| Compound | System | Theory | Remark | Energy of the molecule beside the bond before it reacts (relative to the free gas and the empty glass) [eV] |
|---|---|---|---|---|
| glassy phosphosilicate network of composition Si32P4O74 with 0.125 P atoms per Si | reaction P-O + CH3OH → P-OCH3 + H-O of one molecule with one P-O bond, one typical scissile bond of 1.56 Å, first coordination shell of the attacked P: 4 O, of the leaving O: 1 P and 1 Si subtending 144° | r2SCAN on r2SCAN+rVV10 geometries | not checked against measurements; the glass is a bond-switching model | -0.32 |
| amorphous As2Se3 | reaction As-Se + HCl → As-Cl + H-Se of one molecule with one As-Se bond, at one 2.42 Å bond picked as typical, with the attacked As bonded to 3 Se, and the leaving Se to 2 As at an angle of 100° to the bond | r2SCAN on r2SCAN+rVV10 geometries | not checked against measurements; a learned potential made the glass | 1.08 |
| amorphous GeSe | reaction Ge-Se + H2O → Ge-OH + H-Se of one molecule with one Ge-Se bond, at one 2.43 Å bond picked for a low transition state, with the attacked Ge bonded to 2 Se and 2 Ge, and the leaving Se to 2 Ge at an angle of 94° to the bond | PBE0-D3(BJ) on r2SCAN+rVV10 geometries | not checked against measurements; a learned potential made the glass | -0.20 |
| a-Si:H supercell of composition H12Si108 (hydrogen atomic fraction 10%) | reaction Si-H + NH3 → Si-NH2 + H2 of one molecule with one Si-H bond, selected Si–H bond, r = 1.5 Å, low TS energy, Si (attacked) 1.50 Å from H and 2.35, 2.36, 2.38 Å from its Si neighbours, H (leaving) bound to 1 Si | r2SCAN on r2SCAN+rVV10 geometries | not checked against measurements; a learned potential made the glass; other bonds change too; some cells of the glass have a lower form | -0.90 |
| non-crystalline silicon oxycarbide containing 9 atom % C but no H (simulation cell Si42C10O64) | reaction Si-O + CH3OH → Si-OCH3 + H-O of one molecule with one Si-O bond, local geometry of one site selected for a low transition state: Si–O 1.67 Å, Si–O–Si 158°, 4 O nearest neighbours at the attacked Si, 2 Si at the leaving O | PBE0-D3(BJ) on r2SCAN+rVV10 geometries | not checked against measurements; the glass is a bond-switching model; other bonds change too | -1.05 |
| a-GeS2 | reaction S-S + HBr → S-Br + H-S of one molecule with one S-S bond, one selected 2.05 Å bond with a low TS, the attacked S bonded to 1 S and 1 Ge, the leaving S bonded to 1 S and 1 Ge at 101° to the bond | r2SCAN+rVV10 | not checked against measurements; a learned potential made the glass | -0.46 |
| a-GeSe2 | reaction Ge-Se + H2S → Ge-SH + H-Se of one molecule with one Ge-Se bond, local geometry of one site selected for a low transition state: Ge–Se 2.44 Å, Ge–Se–Ge 94°, 2 Se nearest neighbours at the attacked Ge, 2 Ge at the leaving Se | r2SCAN on r2SCAN+rVV10 geometries | not checked against measurements; a learned potential made the glass | 0.20 |
| a-InGaZnO4 | reaction Ga-O + NH3 → Ga-NH2 + H-O of one molecule with one Ga-O bond, at one 2 Å bond of the attacked GaO5 unit, selected for low transition-state energy, the leaving O bound to 2 Ga and 2 In at 93°, 100° and 121° from the bond | r2SCAN+rVV10 | not checked against measurements; a learned potential made the glass; other bonds change too; the search is unsure in glasses with a metal | -0.87 |
| amorphous Si28B24N54C8H10 cell representing SiBCN with 8 at.% H | reaction B-C + HBr → B-Br + H-C of one molecule with one B-C bond, one representative bond, d(B–C) = 1.57 Å, attacked B bound to 2 N + 1 C, leaving C to 2 B + 2 Si, angles to the bond at C = 108°, 113°, 114° | rev-vdW-DF2 on r2SCAN+rVV10 geometries | not checked against measurements; the glass is a bond-switching model; this glass's gap and easiest reactions may be those of defects | 2.09 |
| a-WO3 | reaction W-O + HCl → W-Cl + H-O of one molecule with one W-O bond, 1.69 Å W–O, a typical choice, attacked W with 5 O around it, leaving O with 1 W around it | rev-vdW-DF2 on r2SCAN+rVV10 geometries | not checked against measurements; a learned potential made the glass; its cells are open ones, with large voids; the search is unsure in glasses with a metal | 0.17 |